DFT results

double perovskite Sr2AlTaO6 (space group Fm-3m); WC; theoretical lowest direct band-gap energy E_dir: 3.647 eV
intermetallic TiIrZnAl (space group F-43m, cubic), -3% strain along the [111] axis, no transverse cell relaxation; DFT-HSE06; theoretical lowest direct band-gap energy E_dir: 1.475 eV